Computed values

Q: What does EAM (force field) give for Ni9PtFe2 (No. 65) ([100] axis strained uniaxially by +1.6%)?
A: The cell volume per atom is 11.2 Å3/atom.